We ran GGA-PBEsol on Fe-doped m-HfO2 (P21/c), 6.25 cat% Fe, with 1.56% compensating O vacancies (cell and ions relaxed to zero stress, single Hf30Fe2O63 SQS cell) and found that its one third of the trace of the static dielectric tensor at fixed strain is 18.8, its minimum principal value of the static relative permittivity tensor at fixed strain is 16.0, its middle principal static relative permittivity at fixed strain is 19.5 and its largest principal static εr at constant strain is 21.0.
We ran DFT-LDA on monoclinic (P21/c) Hf0.25Zr0.75O2 with Sc on 6.25% of the cation sites and compensating vacancies on 1.56% of the O sites (stress-free, one quasi-random Zr23Hf7Sc2O63 cell) and found that its one third of the trace of the static dielectric tensor at fixed strain is 18.7, its minimum principal value of the static relative permittivity tensor at fixed strain is 15.6, its middle principal static relative permittivity at fixed strain is 19.4 and its largest principal static εr at constant strain is 21.1.
We ran GGA-PBEsol on Sc,F-codoped monoclinic HfO2 (P21/c) with Sc on 12.5% of cation sites and F on 6.25% of anion sites (cell and ions relaxed to zero stress, single Hf28Sc4O60F4 SQS cell) and found that its one third of the trace of the static dielectric tensor at fixed strain is 17.5, its minimum principal value of the static relative permittivity tensor at fixed strain is 14.9, its middle principal static relative permittivity at fixed strain is 18.2 and its largest principal static εr at constant strain is 19.3.
When Ge-doped tetragonal ZrO2 (P42/nmc) with 6.25% of the cation sites substituted (epitaxially strained to the (001) plane of the polar phase at 0% biaxial strain, in its own lowest-energy orientation, single Zr30Ge2O64 SQS) is calculated with r2SCAN+rVV10 (remark: this method missed its lab check), the one third of the trace of the static dielectric tensor at fixed strain is 39.2, the strain-clamped static relative permittivity normal to the film, fourfold axis perpendicular to the film normal is 48.7, the minimum principal value of the static relative permittivity tensor at fixed strain is 18.2, the middle principal static relative permittivity at fixed strain is 48.7 and the largest principal static εr at constant strain is 50.8.